Calculated properties

Calculations on LiSrGe2 (space group Pnma) (r2SCAN structure, axes b < a < c) with HSE06 yield a ρ₀λ product along a (constant mean free path approximation) of 25.8 ×10⁻¹⁶ Ω m², a b-axis ρ₀λ figure of merit in the constant-mean-free-path approximation of 21.5 ×10⁻¹⁶ Ω m², a c-axis ρ₀λ figure of merit in the constant-mean-free-path approximation of 114 ×10⁻¹⁶ Ω m² and a ρ·λ (constant-MFP model, with ρ taken as 3/Tr σ) of 31.9 ×10⁻¹⁶ Ω m².

With optB88-vdW//rev-vdW-DF2, we obtain for the reaction HCOOH* → HCO* + OH* on Mo(321) (remark: not checked against measurements) an energy of reaction with all species adsorbed separately of -1.85 eV.

With r²SCAN, we obtain for an O atom (bonded to 1 Ga and 2 Zn at 1.83 to 1.96 Å) in non-crystalline Ga-Zn oxide of metal composition Ga:Zn = 1:1 (defect-free, quenched sample 2) (remark: such values missed their lab check; a learned potential made the glass) a C_Q(¹⁷O) of 5.49 MHz and an EFG tensor asymmetry of 0.54.

With r2SCAN with half a core hole, we obtain for an O atom (neighbours In at 2.08 Å (which has 5 O), In at 2.17 Å (5 O), In at 2.31 Å (6 O), In at 2.42 Å (6 O); 2.47 Å from the defect) at an O vacancy (charge +2; the missing O was bonded to 4 In; nearest metals In at 2.3 Å, In at 2.4 Å, In at 2.4 Å, In at 2.8 Å and In at 3.4 Å) in non-crystalline In–Ga–Zn oxide with [In]:[Ga]:[Zn] = 10:1:1 (1 eV broadening, energy scale calibrated to ZnO's measured peak) (remark: such values missed their lab check; a learned potential made the glass) an oxygen K-edge photoabsorption onset (defined by σ reaching 0.25 Mb) of 530.19 eV, a center of gravity of the O K-edge absorption from 528 to 548 eV of 538.31 eV, an O K-edge XAS peak position (1st of 4 peaks) of 533.7 eV, an O K-edge NEXAFS peak energy (2nd peak out of 4) of 538.4 eV, an energy of the 3rd of 4 peaks in the O K-edge XAS spectrum of 541.7 eV and an O K-edge XAS peak position (4th of 4 peaks) of 546.7 eV.

Calculations on a free-standing 1.17 nm thick (010) film of NiSi (space group Pnma) (7 atomic layers, with 3.5 O atoms/nm² adsorbed in an ordered layer on the top face, 300 K, current along [001]) with r²SCAN (remark: not checked against measurements) yield a width-normalized ballistic conductance at ΔEF = -0.2 eV of 4.73 G₀/nm, a width-normalized ballistic conductance at ΔEF = -0.1 eV of 5.18 G₀/nm, a width-normalized ballistic conductance at ΔEF = +0.1 eV of 5.34 G₀/nm and a width-normalized ballistic conductance at ΔEF = +0.2 eV of 4.96 G₀/nm.

Calculations on the reaction CH3C(CH2)CHC(CH2)(CH3)O* → CH3C(CH)CH2* + CH3C(CH2)O* on Ru(10-15) with harmonic transition-state theory on r2SCAN+rVV10//rev-vdW-DF2 (remark: the same calculation in rev-vdW-DF2 missed its lab check on barriers) yield a log10 of the forward rate constant in s⁻¹ at 200 °C of 5.6, a log10 of the forward rate constant in s⁻¹ at 300 °C of 7.0, a log10 of the forward rate constant in s⁻¹ at 400 °C of 7.9 and a base-10 logarithm of the per-site reverse rate constant in s⁻¹ at 300 °C and unit coverages of -2.6.

With r2SCAN+rVV10, we obtain for Mg and Ti co-doped wurtzite GaN (12.5% and 12.5% of cation sites, respectively) (stress-free, one quasi-random Ga36Mg6Ti6N48 cell) (remark: not checked against measurements) an electromechanical coupling coefficient k_t² of 3.5 %.

With ωB97M-V/SMD//B3LYP-D4 with no outer waters, we obtain for Co(C2H6O7P2)(H2O)4⁺ (aq) (octahedral, singlet, ligand bound by 2 phosphoryl O, protonated at alcohol O and phosphoryl O ×2; ligand, in any protonation state: 1-hydroxyethane-1,1-diphosphonate) a HOMO energy of -10.205 eV, a LUMO level (possibly a diffuse orbital) of -0.842 eV, an implicit solvation energy of -383.7 kJ mol⁻¹ and a dipole moment in the center-of-mass frame of 17.01 D.

Calculations on the etch step *Hf + *NH2 + HF(g) + NH3(g) → *Hf-F + NH3(g) + NH3(g) (HF turning NH2 into NH3, with NH3 as the proton's relay) on aminated monoclinic HfO2(001) with bridging NH2 at 3.8 per nm² and bridging OH at 3.8 per nm² (1.06 nm² cell) with ωB97M-V//r2SCAN+rVV10 (remark: not checked against measurements; a better way to the gas may need less; the surface is metastable, as it has a lower form) yield a total desorption energy of both gaseous products of 1.70 eV.

Calculations on the reaction H(g) → H(surface) on H-covered Ge(100) at 1.6 H atoms/nm², starting from the clean p(2×2) buckled-dimer surface (1.28 nm² cell) with RPBE//r2SCAN+rVV10 (remark: r2SCAN+rVV10 missed its lab check on metals) yield an average reaction energy from zero to this coverage of -2.63 eV.

Calculations on the reaction CNH* → NH* + C* on Si-terminated Mo5Si3(110) with harmonic transition-state theory on RPBE//rev-vdW-DF2 yield a log10 of the forward rate constant in s⁻¹ at 200 °C of -3.9, a log10 of the forward rate constant in s⁻¹ at 300 °C of -1.0, a log10 of the forward rate constant in s⁻¹ at 400 °C of 1.0 and a base-10 logarithm of the per-site reverse rate constant in s⁻¹ at 300 °C and unit coverages of -3.7.

Calculations on a germanium substitutional on aluminum in AlAs (charge +1, no free-carrier scattering, 1e20 defects/cm³) with r2SCAN + T-matrix and Boltzmann transport (remark: this method missed its lab check on dopants that give free carriers; the defect's scattering is probably a little low) yield a 300 K lattice thermal conductivity with phonon MFPs boundary-limited to 20 nm of 8.30 W/mK, a 300 K lattice thermal conductivity with phonon MFPs boundary-limited to 100 nm of 20.5 W/mK and a 300 K lattice thermal conductivity with phonon MFPs boundary-limited to 1000 nm of 41.3 W/mK.

Calculations on the reaction O-H* + MoOF4 → O-MoOF3* + HF at a full inhibitor layer of aniline (bound by aniline + OH* → C6H6N* + H2O; 4.5 per nm²) on non-crystalline Al2O3 with 7.2 surface OH groups per square nanometer (1.11 nm² cell, gas at 10 Pa) with transition-state theory on optB88-vdW//r2SCAN+rVV10 (remark: not checked against measurements; from a constrained structure, not a true saddle; includes a rearrangement of the surface; one patch of a glass that a learned potential made; other bonds change too; the slab has a lower form; the true top may be higher; with estimated vibrations) yield a log10 of the net rate per site in s⁻¹ at 250 °C, ignoring competing reactions of -15.8, a log10 of the net rate per site in s⁻¹ at 400 °C, ignoring competing reactions of -12.5 and a log10 of the net rate per site in s⁻¹ at 550 °C, ignoring competing reactions of -10.4.

Calculations on an H atom (neighbours Zn at 1.72 Å (which has 4 O), Zn at 1.78 Å (4 O), In at 2.43 Å (5 O); nearest O at 2.49 and 2.52 Å) at interstitial H (charge 0; as H on metal; nearest metals Zn at 1.7 Å, Zn at 1.8 Å, In at 2.4 Å, Zn at 3.2 Å and In at 3.3 Å) in amorphous In-Zn oxide (In:Zn = 1:1) with LAK on r2SCAN geometries (remark: a learned potential made the glass; the structure isn't a minimum in HSE06; this form is never the stable one in HSE06) yield a ¹H Fermi contact hyperfine coupling of 440 MHz, an A_min(¹H) (hyperfine principal value of smallest magnitude) of 439 MHz, an intermediate-magnitude principal value of the ¹H hyperfine tensor of 440 MHz and a strongest principal hyperfine coupling to the hydrogen-1 nucleus of 441 MHz.

With r2SCAN ΔSCF, we obtain for a Ga atom (with a share of the trapped electrons; neighbours O at 1.77, 1.89, 1.90 and 1.92 Å; nearest metal Ga at 2.70 Å; 2.16 Å from the defect) at an O vacancy (charge 0; the missing O was bonded to 1 In, 2 Ga and 1 Zn; nearest metals Ga at 1.6 Å, In at 2.1 Å, Ga at 2.2 Å, Zn at 2.5 Å and Ga at 2.9 Å) in reduced-density amorphous InGaZnO4 (ρ = 4.75 g cm⁻³) (remark: not checked against measurements; a learned potential made the glass) a Ga 2p core-level binding energy shift relative to the Ga average in the defect-free film of -0.39 eV.

With PBE0-D3(BJ), we obtain for gaseous BiEtCl2 a distance from the central Bi to the ligand C atom of 2.247 Å, a distance from the central Bi to the ligand Cl atom of 2.444 Å, an IAO partial charge of the central Bi atom of 1.00 e and a QTAIM charge on the central Bi of 1.33 e.

Calculations on the reaction Y* + 3 HCl(g) + NH3(g) → Y vacancy holding 3 H + YCl3(NH3)(g) at a top Y atom (originally bonded to 5 O) on clean Y2O3(111) slab with the bixbyite structure (1.94 nm² cell) with HSE06-D3(BJ)//r2SCAN+rVV10 (remark: not checked against measurements) yield a ΔE_rxn per atom removed (overall reaction) of -1.69 eV.

Calculations on the gas-phase dissociation InMe2(SMe)⁺ → InMe(SMe)⁺ + CH3 with ωB97M-V//ωB97X-D3(BJ) (remark: not checked against measurements) yield a dissociation energy D_0 of 0.99 eV.

With HSE06-D3(BJ)//r2SCAN+rVV10, we obtain for the reaction N-H* + Hf(NMe2)4 → N-Hf(NMe2)3* + HNMe2 (Hf(NMe2)4 = tetrakis(dimethylamido)hafnium) on a-Si3N4 with 4.3 F/nm² and 4.3 NH/nm² (1.16 nm² cell) (remark: r2SCAN+rVV10 missed its lab check on barriers; crowded by its periodic images; its edge-sharing tetrahedra may be unusually reactive; one patch of a glass that a learned potential made; the slab has a lower form) a transition-state energy relative to the adsorbed state of 0.58 eV and a saddle-point energy relative to the isolated reactants of -0.92 eV.

Calculations on 4H-SiC (P63mc) with Bi on 2.08% of the C sites (1.0×10²¹ cm⁻³) (periodic array of neutral dopants, site beside 4 Si (hexagonal), at the undoped r2SCAN lattice, site symmetry 3m) with r²SCAN (remark: not checked against measurements; another form is close in energy, and other methods may prefer it) yield a mean nearest-neighbour distance of bismuth of 2.358 Å, a minimum nearest-neighbour distance of Bi of 2.357 Å, a max. Bi NN distance of 2.361 Å, a magnitude of the Bi off-centring from the lattice site of 0.02 Å, a mean NN distance dNN of the replaced atom (undoped host) of 1.886 Å and an average relative lattice constant change expected on relaxing the supercell of 0.839 %.

Calculations on NiLaPO (space group P4/nmm, #129) (r2SCAN structure) with PBEsol + Boltzmann transport with a constant mean free path (remark: the same calculation in r2SCAN missed its lab check; a component's sign depends on the scattering that is assumed; so anisotropic that a polycrystal's value can lie far from the mean; numerically unsure, as it hardly conducts in one direction) yield an ordinary low-field Hall coefficient RH for B ∥ a at 295 K (negative for electrons) of 0.129 ×10⁻¹⁰ m³/C, a low-field ordinary Hall coeff. (295 K, B ∥ c, n-type negative) of -0.906 ×10⁻¹⁰ m³/C and a directionally averaged low-field Hall coefficient R0 at T = 295 K of -0.216 ×10⁻¹⁰ m³/C.

With LAK on r2SCAN geometries, we obtain for an O atom (bonded to 4 In at 2.12 to 2.27 Å) in non-crystalline In-Zn oxide of metal composition In:Zn = 5:1 (defect-free, quenched sample 2) (remark: such values missed their lab check; a learned potential made the glass) a C_Q(¹⁷O) of -1.94 MHz.

With PBE0-D3(BJ), we obtain for the gas-phase reaction MoO2(acac)2 + H2 → MoO2H(acac) + Hacac (acac: acetylacetonato) (remark: not checked against measurements) an apparent enthalpy barrier of the single step at 298 K, relative to infinitely separated reactants of 136.2 kJ mol⁻¹ and a single-step activation entropy from isolated reactants at T = 298 K, p = 1 bar of -103 J/(mol K).

With RPBE on r2SCAN+rVV10 geometries, we obtain for K single atom on freestanding 1H-MoS2 (monolayer) with a 21.8° tilt grain boundary of 5-7 dislocation cores and S-S bonds (remark: not checked against measurements; assumes that the spin changes freely) a permeation barrier across the sheet, referenced to the landing site of 7.19 eV.